Within r2SCAN+rVV10, Cr2BaO5 [Pmmn] (uniaxially strained by +1.5% along [001]) is found to have a strain energy of 0.340 meV per atom and a uniaxial tensile stress (negative in compression) of 0.543 GPa.
Al4GaN2P3 [R3m] ((10-10) biaxial strain, ε = +1.6%) was studied in DFT (PBEsol), where its strain energy equals 5.111 meV per atom and its average in-plane stress (tensile positive) equals 3.246 GPa.